Calculated properties

Crystal & Space group & Functional & Plasma frequency [eV] & Rms Fermi velocity [×10⁵ m/s] & Resistivity times mean free path [×10⁻¹⁶ Ω m²] & Lowest plasma frequency [eV] & Highest plasma frequency [eV] & Resistivity times mean free path along best axis [×10⁻¹⁶ Ω m²] \\
\hline
BeCe$_{2}$SiC & No. 11 & r2SCAN & 1.53 & 1.30 & 36.5 & 1.27 & 1.79 & 27.9 \\
PdSr$_{2}$P & No. 11 & r2SCAN+rVV10 & 2.03 & 2.62 & 33.5 & 1.19 & 2.70 & 20.8 \\
AcEuS$_{2}$ & No. 123 & r2SCAN+rVV10 & 3.84 & 6.99 & 24.3 & 3.60 & 4.28 & 20.0 \\
Ga$_{3}$AuNb$_{2}$ & No. 194 & r2SCAN & 2.68 & 4.30 & 30.5 & 2.09 & 3.57 & 17.6 \\
AlVTi$_{2}$ & No. 123 & r2SCAN & 2.75 & 2.15 & 15.9 & 2.28 & 2.96 & 14.3 \\
Zr$_{4}$MgS$_{8}$ & No. 12 & r2SCAN & 2.96 & 4.33 & 25.2 & 0.77 & 3.66 & 16.3 \\
Mg3Rh4Sb & R-3m & r2SCAN & 4.01 & 6.29 & 22.1 & 3.99 & 4.02 & 22.0 \\
In$_{2}$RuZr$_{6}$ & No. 189 & r2SCAN & 3.18 & 2.77 & 15.3 & 2.08 & 4.66 & 8.46 \\
PdSe$_{2}$ & No. 12 & r2SCAN & 3.09 & 3.87 & 22.0 & 2.45 & 3.62 & 15.8 \\
PdSiTe$_{4}$ & No. 12 & r2SCAN+rVV10 & 1.72 & 4.30 & 78.3 & 1.63 & 1.85 & 70.2 \\
PbCdEu & No. 186 & r2SCAN & 1.46 & 4.28 & 105 & 1.05 & 1.63 & 87.3 \\
NiSr$_{2}$Si$_{3}$ & No. 25 & r2SCAN & 3.35 & 5.22 & 24.3 & 2.42 & 4.16 & 17.3 \\
Y6RhS5 & C2/m & r2SCAN & 2.32 & 2.85 & 27.6 & 2.15 & 2.51 & 24.0 \\
CuIr$_{2}$Rh & No. 12 & r2SCAN & 6.09 & 5.24 & 7.82 & 3.55 & 7.41 & 5.50 \\
Zn$_{2}$PdNb & No. 123 & r2SCAN & 5.25 & 6.35 & 12.0 & 4.86 & 5.43 & 11.1 \\
CeSi & No. 62 & r2SCAN & 2.42 & 2.22 & 21.0 & 2.17 & 2.85 & 15.2 \\
ZrHf$_{2}$Si & No. 63 & r2SCAN & 3.38 & 3.57 & 15.8 & 2.09 & 4.35 & 9.53 \\
InZr$_{4}$Ge$_{7}$ & No. 119 & r2SCAN & 2.75 & 5.29 & 36.0 & 1.87 & 3.10 & 28.5 \\
In$_{3}$Ni$_{2}$Y & No. 191 & r2SCAN & 4.98 & 6.06 & 12.7 & 4.93 & 5.07 & 12.2 \\
CaRh6Sb3As & P-6m2 & r2SCAN & 3.12 & 3.46 & 19.3 & 3.05 & 3.16 & 19.1 \\
Ti$_{2}$SbSe$_{2}$ & No. 166 & r2SCAN+rVV10 & 2.10 & 2.14 & 28.6 & 0.14 & 2.57 & 19.1 \\
AlZnHf & No. 194 & r2SCAN & 4.47 & 6.66 & 17.1 & 3.26 & 6.21 & 9.95 \\
Al$_{3}$Zn$_{5}$Ca$_{2}$ & No. 72 & r2SCAN & 5.62 & 7.99 & 13.0 & 5.35 & 6.06 & 11.8 \\
In$_{2}$Rh$_{3}$Zr & No. 65 & r2SCAN & 3.32 & 3.78 & 18.2 & 1.56 & 4.22 & 11.5 \\
Al$_{3}$PtHf$_{2}$ & No. 194 & r2SCAN & 2.96 & 3.14 & 19.7 & 2.06 & 4.22 & 10.8 \\
Zn$_{3}$RhBa$_{2}$Ge$_{4}$ & No. 115 & r2SCAN & 4.30 & 5.02 & 16.3 & 2.49 & 4.96 & 12.6 \\
In3Ga3Bi & R-3 & r2SCAN & 6.12 & 9.51 & 13.4 & 5.94 & 6.46 & 12.6 \\
CaRhPtAl5 & Imm2 & r2SCAN & 4.69 & 6.09 & 14.5 & 3.90 & 5.63 & 10.4 \\
Y4NS2 & R-3m & r2SCAN & 2.66 & 4.67 & 33.9 & 1.74 & 3.01 & 26.8 \\
InBa$_{5}$Ge$_{2}$ & No. 140 & r2SCAN & 1.25 & 2.41 & 86.4 & 0.93 & 1.38 & 74.3 \\
SnNi$_{2}$Pu$_{2}$ & No. 127 & r2SCAN & 1.23 & 0.91 & 34.4 & 1.22 & 1.23 & 33.9 \\
InZn$_{3}$La & No. 67 & r2SCAN & 4.68 & 6.65 & 15.9 & 4.53 & 4.81 & 14.5 \\